[RPBE] RuSi in Pm-3m, V_Ru–V_Si complex (remark: not checked against measurements): binding energy Eb for Si vacancy and Ru vacancy (energy cost of separating the pair) = -0.19 eV
[HSE06 hybrid DFT] monoclinic HfO2 in P21/c, H–H complex (H_i–H_i), in its lowest form at each charge (remark: not checked against measurements): change in defect formation energy at -1.5% volumetric strain under hydrostatic deformation, charge state 0 = 67 meV, change in defect formation energy at +1.5% volumetric strain under hydrostatic deformation, charge state 0 = -58 meV, E_form(ε_biax = -2%) − E_form(ε_biax = 0), (001) plane, q = 0 = 167 meV, ΔEf (q = 0) at -1% strain under uniaxial stress along [100] = 3 meV, ΔEf (q = 0) at +1% strain under uniaxial stress along [100] = -6 meV